Fe3MoO6 [R3] by spin-polarised G₀W₀@HSE06 -> HSE06+G0W0 offset of the lowest empty d level above the conduction band minimum 0.00 eV
Ca5PtSi2 [I4/mcm], (211) surface by GGA-PBEsol -> surface energy per unit area 0.73 J m⁻²
AgZn2InSe4 [Pc] by HSE -> computed band gap 1.54 eV
ZnBi [Pbca], ISPIN = 1 by r2SCAN+rVV10 -> calculated density 8.62 g/cc, cohesive energy Ec 2.01 eV/atom, Fermi-level density of states 0.044 per eV per atom
Fe7Al8 [P4/mmm] by r²SCAN -> atomic volume 13.1 Å³ per atom
LaRhAl4Si2 [R-3m] by the RPA on formation and cohesion (on r2SCAN's orbitals) -> E_f (RPA) -0.56 eV/atom
MnInBO5 [C2/c] by r2SCAN+U -> atomic volume 9.4 Å³ per atom
AlZr2Se6 [R-3m] by r2SCAN+rVV10 (remark: the magnetic order is undecided) -> total magnetic moment per atom 0.10 μB per atom